Crystal, Symmetry, Case, Theory, Remark, Result
"iPrOH adsorbed on hydroxylated monoclinic HfO2(-111), with 2.3 terminal OH, 2.3 bridging OH and 2.3 H2O per nm²", -, "non-dissociative adsorption, θ = 0.76 nm⁻²", ωB97M-V//r2SCAN+rVV10, not checked against measurements, binding energy to the surface (negative if bound) -1.29 eV
clean NiSi(010) surface (indexed in Pnma with b as the shortest axis), -, "Si atom (bonded to 3 H and N, and to 2 Ni of the surface) of intact adsorbed SiH3(NMe2), adsorbed at an areal density of 0.89/nm²", PBEsol ΔSCF on r2SCAN+rVV10 geometries, "not checked against measurements; the thin slab distorts; the surface is metastable, as it has a lower form", "core-level Si 2p3/2 binding-energy shift (relative to Si bonded to 3 H and N in gaseous SiH3(NMe2), after adding the adsorbate-free surface's work function) -0.93 eV"
an O vacancy near the interface of HfSiO4 on Si(001), -, "2.9 Å into the amorphous HfSiO4 from interface 2, the lower (001) face of Si against HfSiO4, at a site bonded to 3 Hf", TASK, one site in one model; includes a wider rearrangement of the stack; not converged with the cell's size; a lower structure may be missing; the same calculation in HSE06 missed its lab check, Fermi energy relative to the Si VBM at which charge states +2 and 0 are equally stable 0.24 eV
gas-phase reaction WF6 + Si(NH2)(OSiH3)3 → W(NH2)F5 + SiF(OSiH3)3, -, second reactant: a molecular model of an amino group on oxide; surface modeled: silicon oxynitride, ωB97X-D3(BJ), -, R_W–F (reacting bond in reactant 1) 1.84 Å; Mayer bond index for the W-F bond that reacts in the first reactant 1.09; atomic charge of W in the first reactant from Hirshfeld population analysis 0.99 e; R_Si–N (reacting bond in reactant 2) 1.70 Å; Mayer bond order (MBO) of the reactive Si–N bond in the second reactant 1.31; Hirshfeld atomic charge of Si at the reaction center in reactant 2 0.58 e
"single Y atom on S-deficient freestanding monolayer 1T-SnS2, with a closest pair of S atoms removed from the top and bottom surfaces", -, -, r2SCAN+rVV10, this method missed its lab check; a lower state that displaces an atom of the sheet isn't counted, "adsorption energy at the most stable site, relative to the isolated atom (positive = bound) 6.54 eV; most favorable site energy measured from bulk yttrium -2.21 eV; relative energy of the deepest site (zero: adatom on pristine sheet) -0.64 eV"
InAl3P4 (indium aluminum phosphide), "P-43m, No. 215", "B_i center, chemically ordered alloy", HSE06, a lower state may be missing; a further charge may be stable; this method missed its lab check, most positive stable charge state 3 e; lowest stable charge state -1 e
wurtzite GaN, P63mc, "Mn on Ga's site next to P on N's site, in its lowest form at each charge", r2SCAN, not checked against measurements, "relaxation volume for q = +2, EF at the VBM 12.9 Å³; charge-state +2 relaxation volume, Fermi level pinned to the conduction band edge 24.3 Å³; strain derivative of the defect formation energy, dE_f/dε, for biaxial tension in the (001) plane, q = +2, EF at the VBM -315 meV/%; ∂E_form/∂ε for [100] uniaxial loading with free lateral relaxation, tensile strain positive, charge +2, Fermi energy at the VBM -106 meV/%"
monoclinic zirconia, -, "v_O-Ca_Zr complex, charge +1, spin 1/2, on the O site with 3 Zr at a mean 2.09 Å, about C1 symmetry, nucleus: Ca with 6 O at 2.21 to 2.33 Å, part of the defect, 2.27 Å from the atom with the most spin", PBEsol on HSE06 geometries, this charge is never the stable one, CQ(⁴³Ca) -5.79 MHz; integrated spin magnetization in the atom's Voronoi volume 0.000 electrons
Ta(110) with 3.3 Br per nm² on its terrace, -, "etch step *TaBr2 + *Br → TaBr3(g) (the Ta is an adatom, and takes Br from the terrace), 1.23 nm² cell", transition-state theory on r2SCAN+rVV10, not checked against measurements; other bonds change too; the products lie above the transition state, log10(k/s⁻¹) for barrier crossing at 25 °C -2.3; log10(k/s⁻¹) for barrier crossing at 250 °C 4.0; log10(k/s⁻¹) for barrier crossing at 600 °C 7.4
surface reaction Ti(CH3)Cl3(a) → TiCl3(a) + CH3(a) on Al-terminated Al3Ti(110) with Ti preadsorbed at 17.9 atoms nm⁻², -, surface cell area 1.4 nm², RPBE//rev-vdW-DF2, the saddle has no imaginary mode on a rigid slab; the surface itself rearranges, ETS relative to the gas-phase reactant -4.44 eV
"indium gallium oxide (amorphous, 2 In per 1 Ga)", -, "In atom (bonded to 6 O and 1 H; to 7 O without the defect; 2.31 Å from the defect) at an O vacancy with one H 4.1 Å away (charge -1; as H on metal; the missing O was bonded to 1 In and 2 Ga; the metals nearest to the vacant site are In at 1.6 Å, In at 1.6 Å, In at 2.9 Å, In at 3.2 Å and Ga at 3.5 Å)", r2SCAN, "not checked against measurements; a learned potential made the glass; metals trap two of the electrons, and in HSE06 such forms are almost never as stable as charge +1; without the cell's charged background, about 0.2 eV higher per unit of positive charge; with the core hole its sign may differ", initial-state ΔBE(In 1s) vs. the In mean in the defect-free film -0.05 eV; defect-induced initial-state shift in the In 1s binding energy of the same atom -0.09 eV
S_C–H complex near the SiO2/4H-SiC(11-20) interface, -, "interface 1, depth 2.2 Å on the 4H-SiC side", HSE06, one site in one model; this method missed its lab check, isotropic 29Si hyperfine parameter at the most spin-polarized atom in charge state 0 -36.7 MHz